DFT results

Al(CH₃)₂Cl(ads) → Al(CH₃)₂(ads) + Cl(ads) on Al-terminated Al₃Ta(110), CH₃O-precovered at 8.6 nm⁻², 1.4 nm² cell by harmonic transition-state theory on rev-vdW-DF2 (remark: this method missed its lab check on clean surfaces' barriers; an adsorbed state may be short-lived; the layer has a lower arrangement that the search missed; the saddle has no imaginary mode on a rigid slab; the surface itself rearranges; the layer rearranges into a higher form than its reference, and a lower one may exist; may be too fast, as any rise to the separated fragments isn't counted) => 200 °C forward rate constant, log10(k/s⁻¹) -12.6, 300 °C forward rate constant, log10(k/s⁻¹) -8.8, 400 °C forward rate constant, log10(k/s⁻¹) -6.1